Calculated properties

compound & method & remark & calculated insulator band gap [eV] \\
\hline
a-Ti$_{0.9}$Ta$_{0.1}$O$_{2.05}$–3C-SiC interface & dielectric-dependent PBE0 & a learned potential made the glass; this method failed its lab check & 4.653 \\
a-Ti$_{0.6}$Si$_{0.4}$O$_{1.45}$N$_{0.36}$–InP interface & dielectric-dependent PBE0 & a learned potential made the glass; this method failed its lab check & 4.721 \\
a-La$_{0.8}$Sc$_{0.2}$O$_{1.5}$–4H-SiC interface & dielectric-dependent PBE0 & a learned potential made the glass & 5.325 \\
a-Si$_{0.8}$Be$_{0.2}$O$_{1.8}$–GaN interface & dielectric-dependent PBE0 & a learned potential made the glass & 9.293 \\
a-NbScO$_4$–GaN interface & dielectric-dependent PBE0 & a learned potential made the glass & 5.532 \\
a-Nb$_{0.8}$Pr$_{0.2}$O$_{2.3}$–GaN interface & dielectric-dependent PBE0 & a learned potential made the glass; 4f levels left out & 5.361 \\
amorphous Ba0.9Lu0.1O1.05 on 4H-SiC & dielectric-dependent PBE0 & a learned potential made the glass & 3.688 \\
amorphous P0.8Ta0.2O2.5 on 4H-SiC & dielectric-dependent PBE0 & a learned potential made the glass & 7.362 \\
a-HfO$_{1.22}$N$_{0.52}$–WS$_2$ monolayer interface & dielectric-dependent PBE0 & a learned potential made the glass; this method failed its lab check & 4.308 \\
a-Zr$_{0.9}$Al$_{0.1}$O$_{1.19}$N$_{0.51}$–GaN interface & dielectric-dependent PBE0 & a learned potential made the glass & 3.822 \\
amorphous SiO2 on GaSb & dielectric-dependent PBE0 & a learned potential made the glass; this method failed its lab check & 9.830 \\
a-Al$_{0.5}$Dy$_{0.5}$O$_{1.09}$N$_{0.27}$–4H-SiC interface & dielectric-dependent PBE0 & a learned potential made the glass; 4f levels left out & 4.863 \\
a-Si$_{0.6}$Y$_{0.4}$O$_{1.8}$–MoSe$_2$ monolayer interface & dielectric-dependent PBE0 & a learned potential made the glass; this method failed its lab check & 7.609 \\
amorphous Mg1O0.86N0.1 on 4H-SiC & dielectric-dependent PBE0 & a learned potential made the glass & 4.184 \\
amorphous Ti0.7Hf0.3O2 on InGaAs2 & dielectric-dependent PBE0 & a learned potential made the glass; this method failed its lab check & 4.917 \\
a-Si$_{0.8}$In$_{0.2}$O$_{1.16}$N$_{0.5}$–GaN interface & dielectric-dependent PBE0 & a learned potential made the glass & 5.260 \\
a-Zn$_{0.9}$Zr$_{0.1}$O$_{1.1}$–GaN interface & dielectric-dependent PBE0 & a learned potential made the glass & 3.315 \\
a-Si$_2$Ta$_2$O$_9$–InGaP$_2$ interface & dielectric-dependent PBE0 & a learned potential made the glass; this method failed its lab check & 6.757 \\
amorphous Ti0.7Ta0.3O2.15 on GaN & dielectric-dependent PBE0 & a learned potential made the glass & 4.877 \\
amorphous Ti0.8Y0.2O1.9 on GaN & dielectric-dependent PBE0 & a learned potential made the glass & 4.926 \\
amorphous Ca0.7Be0.3O1 on GaN & dielectric-dependent PBE0 & a learned potential made the glass & 5.423 \\
amorphous Sr0.7Sc0.3O1.15 on GaN & dielectric-dependent PBE0 & a learned potential made the glass & 4.802 \\
a-P$_2$Si$_2$O$_9$–4H-SiC interface & dielectric-dependent PBE0 & a learned potential made the glass & 9.201 \\
a-Si$_{0.7}$Zr$_{0.3}$O$_2$–WS$_2$ monolayer interface & dielectric-dependent PBE0 & a learned potential made the glass; this method failed its lab check & 8.191 \\
amorphous La0.9Ca0.1O1.45 on GaN & dielectric-dependent PBE0 & a learned potential made the glass & 4.762 \\
a-Lu$_{0.9}$Zr$_{0.1}$O$_{1.55}$–GaN interface & dielectric-dependent PBE0 & a learned potential made the glass & 5.789 \\
a-Ti$_{0.8}$Zr$_{0.2}$O$_2$–Ge interface & dielectric-dependent PBE0 & a learned potential made the glass; this method failed its lab check & 4.780 \\
amorphous Ta0.7Ga0.3O2.2 on 4H-SiC & dielectric-dependent PBE0 & a learned potential made the glass & 6.054 \\
a-Y$_{0.8}$Mg$_{0.2}$O$_{1.4}$–GaN interface & dielectric-dependent PBE0 & a learned potential made the glass & 5.812 \\
a-Mg$_{0.7}$Lu$_{0.3}$O$_{0.7}$N$_{0.3}$–GaN interface & dielectric-dependent PBE0 & a learned potential made the glass & 3.474 \\
amorphous Sc0.6Al0.4O0.91N0.39 on 4H-SiC & dielectric-dependent PBE0 & a learned potential made the glass & 4.698 \\
a-Zr$_{0.9}$Dy$_{0.1}$O$_{1.95}$–GaN interface & dielectric-dependent PBE0 & a learned potential made the glass; 4f levels left out & 5.498 \\